{"compound": "Sc3Re2Si4", "space_group": "C2/c", "method": "r²SCAN", "mean Bader charge on scandium atoms [e]": 1.53, "mean Bader charge on rhenium atoms [e]": -0.92, "mean Bader charge on silicon atoms [e]": -0.68}
{"compound": "Sn3NaK3Se8", "space_group": "P4/nbm", "method": "r²SCAN+rVV10", "mean Bader charge on potassium atoms [e]": 0.82, "mean Bader charge on sodium atoms [e]": 0.84, "mean Bader charge on tin atoms [e]": 1.26, "mean Bader charge on selenium atoms [e]": -0.88}
{"compound": "KNaZnH4", "space_group": "P21/m", "method": "r²SCAN", "mean Bader charge on potassium atoms [e]": 0.82, "mean Bader charge on sodium atoms [e]": 0.86, "mean Bader charge on zinc atoms [e]": 0.54, "mean Bader charge on hydrogen atoms [e]": -0.56}
{"compound": "CuIr3Y2", "space_group": "R-3m", "method": "r²SCAN", "mean Bader charge on yttrium atoms [e]": 1.68, "mean Bader charge on iridium atoms [e]": -1.10, "mean Bader charge on copper atoms [e]": -0.06}
{"compound": "Ni12Sc2Si7", "space_group": "P-3", "method": "r²SCAN", "mean Bader charge on scandium atoms [e]": 1.61, "mean Bader charge on nickel atoms [e]": -0.41, "mean Bader charge on silicon atoms [e]": 0.24}
{"compound": "HfRh2Pt8", "space_group": "C2/m", "method": "r²SCAN", "mean Bader charge on hafnium atoms [e]": 2.00, "mean Bader charge on rhodium atoms [e]": 0.22, "mean Bader charge on platinum atoms [e]": -0.30}
{"compound": "Mo2TaB2", "space_group": "P4/mbm", "method": "r²SCAN", "mean Bader charge on tantalum atoms [e]": 0.98, "mean Bader charge on molybdenum atoms [e]": 0.51, "mean Bader charge on boron atoms [e]": -1.00}
{"compound": "FeOF", "space_group": "Pmc21", "method": "r²SCAN+U", "mean Bader charge on iron atoms [e]": 1.99, "mean Bader charge on oxygen atoms [e]": -1.20, "mean Bader charge on fluorine atoms [e]": -0.79}
{"compound": "CaBa2F8", "space_group": "Cm", "method": "r²SCAN", "mean Bader charge on barium atoms [e]": 1.73, "mean Bader charge on calcium atoms [e]": 1.71, "mean Bader charge on fluorine atoms [e]": -0.65}
{"compound": "Rb2LaNb2O7Cl", "space_group": "P4/mmm", "method": "r²SCAN", "mean Bader charge on rubidium atoms [e]": 0.88, "mean Bader charge on lanthanum atoms [e]": 2.20, "mean Bader charge on niobium atoms [e]": 2.84, "mean Bader charge on oxygen atoms [e]": -1.26, "mean Bader charge on chlorine atoms [e]": -0.85}
{"compound": "PbLi2GeTe4", "space_group": "Cm", "method": "r²SCAN+rVV10", "mean Bader charge on lithium atoms [e]": 0.88, "mean Bader charge on lead atoms [e]": 0.82, "mean Bader charge on germanium atoms [e]": 0.46, "mean Bader charge on tellurium atoms [e]": -0.76}
{"compound": "Pt2PdCo5", "space_group": "I4/mmm", "method": "r²SCAN", "mean Bader charge on cobalt atoms [e]": 0.38, "mean Bader charge on palladium atoms [e]": -0.29, "mean Bader charge on platinum atoms [e]": -0.82}